According to RPA@r²SCAN, WMoN4 [Pmm2, orthorhombic] has a ΔH_mix relative to MoN2 (P-6m2) and WN2 (P-6m2) of -3.828 meV/atom.